Simulation summary

According to HSE06 on r2SCAN geometries, a Ga atom (bonded to 4 O; 3.21 Å from the defect) at an O vacancy (charge 0; the missing O was bonded to 2 In and 1 Ga; nearest metals Ga at 1.7 Å, In at 2.0 Å, In at 2.5 Å, Zn at 2.9 Å and In at 3.0 Å) in amorphous InGaZnO4 (cooled at 270 K/ps) (remark: such values missed their lab check; a learned potential made the glass) has a gallium-71 quadrupolar coupling C_Q of 19.1 MHz. According to HSE06 on r2SCAN geometries, a Ga atom (bonded to 4 O; 3.70 Å from the defect) at interstitial H (charge +1; as a hydroxyl; nearest metals Ga at 2.4 Å, In at 2.5 Å, Zn at 2.6 Å, In at 2.6 Å and Zn at 3.0 Å) in amorphous In-Ga-Zn oxide (In:Ga:Zn = 2:1:1) (remark: such values missed their lab check; a learned potential made the glass) has a gallium-71 quadrupolar coupling C_Q of 17.9 MHz. At the HSE06 on r2SCAN geometries level, a Ga atom (bonded to 4 O at 1.83 to 1.87 Å) (the higher in coupling of 2 such) in a-GaZnO (Ga:Zn = 1:1) (defect-free, quenched sample 2) (remark: such values missed their lab check; a learned potential made the glass; the sign means little, as η is near 1) shows a gallium-71 quadrupolar coupling C_Q of -6.8 MHz. At the HSE06 on r2SCAN geometries level, a Ga atom (bonded to 5 O; 3.67 Å from the defect) at an O vacancy holding one H (charge +1; as H on metal; the missing O was bonded to 1 In and 3 Zn; nearest metals Zn at 1.9 Å, Zn at 1.9 Å, Zn at 1.9 Å, In at 2.4 Å and Zn at 3.4 Å) in amorphous multicomponent oxide with In, Ga and Zn cations in a mole ratio of 1:1:4 (remark: such values missed their lab check; a learned potential made the glass) shows a gallium-71 quadrupolar coupling C_Q of -13.3 MHz. At the HSE06 on r2SCAN geometries level, a Ga atom (neighbours O at 1.85, 1.87, 1.94, 1.98 and 1.98 Å; nearest metal Ga at 2.81 Å; 2.54 Å from the defect) at interstitial H (charge +1; as a hydroxyl; nearest metals Ga at 2.3 Å, Ga at 2.5 Å, Zn at 2.7 Å, Ga at 3.3 Å and In at 3.3 Å) in amorphous multicomponent oxide with In, Ga and Zn cations in a mole ratio of 2:1:2 (remark: such values missed their lab check; a learned potential made the glass; includes a lasting rearrangement of the glass) shows a gallium-71 quadrupolar coupling C_Q of -9.7 MHz and an EFG asymmetry parameter η of 0.73. According to LAK on r2SCAN geometries, a Ga atom (bonded to 4 O; 3.25 Å from the defect) at interstitial H (charge +1; as a hydroxyl; nearest metals In at 2.5 Å, In at 2.6 Å, Zn at 2.8 Å, In at 3.1 Å and Ga at 3.3 Å) in amorphous multicomponent oxide with In, Ga and Zn cations in a mole ratio of 10:1:1 (remark: such values missed their lab check; a learned potential made the glass) has a gallium-71 quadrupolar coupling C_Q of 14.9 MHz. According to r2SCAN, a Ga atom (bonded to 5 O; 3.98 Å from the defect) at interstitial H (charge -1; as a hydroxyl; nearest metals Ga at 2.4 Å, Ga at 2.7 Å, Ga at 2.8 Å, Ga at 2.9 Å and Ga at 3.1 Å) in non-crystalline Ga2O3 (remark: such values missed their lab check; a learned potential made the glass; metals trap two of the electrons, and in HSE06 such forms are almost never as stable as charge +1) has a gallium-71 quadrupolar coupling C_Q of 24.3 MHz and an EFG asymmetry parameter η of 0.68. At the LAK on r2SCAN geometries level, a Ga atom (bonded to 5 O; 3.71 Å from the defect) at an O vacancy holding two H (charge +2; as one H on metal and a hydroxyl; the missing O was bonded to 3 In; nearest metals In at 1.8 Å, In at 2.5 Å, In at 2.7 Å, Zn at 3.3 Å and In at 3.5 Å) in amorphous In-Ga-Zn oxide (In:Ga:Zn = 3:1:1) (remark: such values missed their lab check; a learned potential made the glass) shows a gallium-71 quadrupolar coupling C_Q of 12.5 MHz.